- alpha-cristobalite SiO2 (101) surface, single silanol coverage 4.9 /nm², reaction O-Mo(NtBu)2(NMe2)* + H2O → O-Mo(NtBu)(NHtBu)(NMe2)(OH)* (addition across a double bond; following O-H* + Mo(NtBu)2(NMe2)2 → O-Mo(NtBu)2(NMe2)* + HNMe2; the grafted Mo is bonded to one O of the surface), A = 1.63 nm² per surface cell: RPBE//r2SCAN+rVV10 (remark: not checked against measurements) ΔE_ads before reaction (negative if bound) -0.24 eV, energy of reaction, from isolated reactants to product 0.09 eV, reaction energy relative to the separated reactants, product at the best site found 0.08 eV